First-principles data

## Ca2Pd3Au [R-3m], neutral C interstitial, 24-atom supercell
r2SCAN meta-GGA results
largest atomic shift in the host crystal: 0.444 Å

## Sc4RhPt2Zn [R-3m]
HSE12s results
near-Fermi-level density of states (DOS, window half-width ≈ 0.2 eV): 0.391 states/eV per atom